Q: What does DFT (r2SCAN) give for an In atom (bonded to 6 O; 3.59 Å from the defect) at interstitial H (charge -1; as H on metal; nearest metals In at 1.8 Å, In at 2.2 Å, Zn at 2.4 Å, In at 2.5 Å and In at 3.1 Å) in In-Ga-Zn oxide (amorphous, 4:2:3 metal atomic ratio) (remark: such values missed their lab check, which had only other elements; a learned potential made the glass; usually not the lowest form at this charge)?
A: The ¹¹⁵In nuclear quadrupole coupling constant (C_Q) is -296 MHz and the quadrupole asymmetry parameter η is 0.43.

Q: What does optB88-vdW//r2SCAN+rVV10 give for the reaction [C2H3O2]* + Zr(NMe2)4 → NMe2* + [C2H3O2]Zr(NMe2)3* (Zr(NMe2)4 = tetrakis(dimethylamido)zirconium) at a full inhibitor layer of acetic acid (bound by AcOH → C2H3O2* + ½ H2; 6.7 per nm²), less one molecule per cell, on pristine Cu(111) (1.48 nm² supercell) (remark: not checked against measurements; from a constrained structure, not a true saddle; the top may be a constrained point on the way into the layer)?
A: The ΔE‡ relative to the separated reactants is -0.32 eV.